gas-phase reaction TiCpEt3 → TiCpHEt2 + C2H4 by ωB97M-V//PBE0-D3(BJ) (remark: not checked against measurements) → reaction enthalpy change, ΔH_rxn (298 K) 120.4 kJ mol⁻¹, ΔG_rxn at 298 K and 1 bar 78 kJ mol⁻¹, ΔG_rxn at 500 K and 1 bar 47 kJ mol⁻¹, ΔG_rxn at 700 K and 1 bar 17 kJ mol⁻¹
gallium zinc oxide (amorphous, 1 Ga per 1 Zn), O atom (neighbours Ga at 1.75 Å (which has 3 O), Ga at 1.78 Å (4 O); 3.68 Å from the defect) at an O vacancy holding one H (charge 0; as H on metal; the missing O was bonded to 2 Ga and 2 Zn; nearest metals Zn at 1.9 Å, Ga at 2.1 Å, Ga at 2.1 Å, Zn at 2.3 Å and Zn at 3.2 Å) by r2SCAN meta-GGA (remark: not checked against measurements; a learned potential made the glass; this form is never the stable one in HSE06) → Fermi contact coupling A_iso of ¹⁷O -22.3 MHz, ¹⁷O hyperfine coupling Axx (smallest-magnitude principal value) 4.4 MHz, intermediate-magnitude principal value of the ¹⁷O hyperfine tensor 5.1 MHz, principal ¹⁷O hyperfine coupling constant of largest magnitude -76.4 MHz
cubic boron nitride, (V_{N} + V_{B}) complex, charge +1, spin 1/2, about Cs symmetry, nucleus: N with 4 B at 1.56 to 1.59 Å, 2.45 Å from the atom with the most spin by HSE06 hybrid DFT → a_iso(¹⁴N) 7.09 MHz, ¹⁴N anisotropic hyperfine constant b (A∥ = a + 2b) 2.37 MHz, ¹⁴N NQCC 0.13 MHz, asymmetry parameter of the electric-field-gradient (EFG) tensor 0.32, spin-up minus spin-down electron count in the atom's Voronoi cell 0.037 electrons, s-projected spin magnetization within the atom's PAW sphere 0.003 electrons
NH2/NH-terminated amorphous Si3N4 (4.3 NH2/nm², 4.3 NH/nm²), reaction [C5H8O2]H* + RuO4 → [C5H8O2]ORuO2(OH)* at a full inhibitor layer of pivalic acid (bound by tBuCOOH + NH2* → C5H9O2* + NH3; 3.4 per nm²), less one molecule per cell,, 1.16 nm² cell, gas at 10 Pa by transition-state theory on HSE06-D3(BJ)//r2SCAN+rVV10 (remark: not checked against measurements; an unconfirmed saddle; its edge-sharing tetrahedra may be unusually reactive; one patch of a glass that a learned potential made; the slab has a lower form; with estimated vibrations) → log10 of the net rate per site in s⁻¹ at 150 °C, ignoring competing reactions -5.0, log10 of the net rate per site in s⁻¹ at 250 °C, ignoring competing reactions -4.0, log10 of the net rate per site in s⁻¹ at 350 °C, ignoring competing reactions -3.3